At the HISS level, an atomically thin sheet of rhombohedral CaPS3 (space group R-3, No. 148) (4 layers thick) shows an ionization potential (IP) of 7.93 eV. According to r2SCAN+D3(BJ)-ATM, Sb_{Hg} in trigonal ordered Cd0.5Hg0.5Te (space group P3m1, No. 156) (1 out of 9) (remark: doubtful) has a substitution energy E_sub of 1.71 eV. According to PBEsol, I substituting for Se (next to 4 Hg) in Hg3Zn5S5Se3 (space group P3m1) (1 in 9) (remark: doubtful: the moment doesn't fit the electron count, so bands are partly filled on this k-mesh) has a net magnetic moment of the simulation cell (spin only) of 0.529 Bohr magnetons and a largest local spin magnetic moment μ_spin of 0.028 Bohr magnetons. At the r2SCAN level, V_{Pd} (q = 0) (site 3 of 6) in tetragonal Pd15CuIn4 (space group P4/mmm, No. 123) (40-atom simulation cell) shows an average outward breathing displacement of the defect's nearest neighbours of -0.034 Å and a greatest distance moved by any host atom of 0.061 Å. According to LDA, V_{Al} (q = 0) (12-fold site) in tetragonal Ti2CoAl2 (space group I4mm, No. 107) (25-atom simulation cell) has a DOS near EF (about ±0.4 eV) of 0.955 states/eV per atom. At the r2SCAN level, tetragonal plutonium oxyfluoride (space group P4/nmm, No. 129) (remark: doubtful: it includes the strain energy of another functional's geometry) shows an E_f of -3.85 eV per atom. According to PBEsol, tetragonal Mg4HgSeTe4 (space group I-4, No. 82) has an elastic Debye temperature θD of 174.4 K. At the HSE06 level, La_{Ca} in monoclinic Ca2YCu4Ge4 (space group C2/m, No. 12) (1 out of 6) shows a substitution energy E_sub of -1.00 eV. According to r2SCAN+D3(BJ), an orthorhombic ordered Mg0.5Zn0.5Se(100) slab (space group Pmn2_1, No. 31) (8.2 Å thin film) has an electron affinity of 3.39 eV. According to PET-OMAD-S (machine-learned potential), a hexagonal Sc2HfZn6(10-10) slab (space group P6/mmm, No. 191) (19.3 Å thin film) has a surface energy γ of 1.56 J m-2. According to HSE06, Au_{Pb} (site 2 of 2) in triclinic Pb3Sn2HgSe6 (space group P-1, No. 2) (1 out of 9) has a DOS near EF (about ±0.4 eV) of 0.181 states/eV per atom. According to r2SCAN+rVV10, a rhombohedral Sc4PdNi3(10-10) slab (space group R-3m, No. 166) (5.2 Å thin film) has an electron work function of 3.39 eV. According to r2SCAN, V_{Si} (q = 0) (site 2 of 3) in a sheet of silicon arsenide (36-atom simulation cell) has an ionization potential (IP) of 5.27 eV. At the r2SCAN level, a rhombohedral Ag3Al4(11-20) slab (space group R-3m, No. 166) (4.4 Å thin film) (remark: doubtful: the cells may differ in a second way, such as a distortion that only some of them made, so their differences needn't come from the stated change) shows an electron work function of 4.32 eV. According to PET-MAD-S 1.6 (machine-learned potential), V_{Si} (q = 0) (site 3 of 4) in monoclinic Ti3PtSi4 (space group Pm, No. 6) (32-atom simulation cell, with respect to the elemental phases) has an E_form of 0.96 eV. At the MS1 level, an orthorhombic TlHgCl3(001) slab (space group Pnma, No. 62) (13.9 Å thin film) (remark: doubtful: it includes the strain energy of another functional's geometry) shows a surface energy γ of 0.06 J m-2.